First-principles data

1. α-Al2O3, Al-site W, best-case growth conditions for incorporation, μ_W = 0 eV and μ_Al = -3.49 eV with the elemental standard states as zero: r2SCAN with HSE06 band edges (remark: an unsure finite-size correction; not checked against measurements) E_f(q = -4, EF = E_VBM) 34.03 eV, E_f(q = -5, EF = E_VBM) 42.86 eV